Crystal, Space group, Theory, Stiffness matrix element C11 [GPa], Stiffness matrix element C12 [GPa], Stiffness matrix element C13 [GPa], Stiffness matrix element C22 [GPa], Stiffness matrix element C23 [GPa], Stiffness matrix element C33 [GPa]
PdPt5Y4, "C2/m, No. 12", r2SCAN meta-GGA, 158, 111, 80.1, 185, 112, 208